Computed values

- Cu2AuGa (space group Pmmn), (100) surface, ending in Cu2AuGa over Cu2AuGa: r2SCAN specific surface energy 1.15 J/m^2
- Mn2Nb2O7(0 2 1) surface (space group C2/m), O-terminated, with O beneath: r2SCAN+U position of filled surface states above the valence band edge 0.59 eV, azimuthally averaged tensile surface stress -0.3 N/m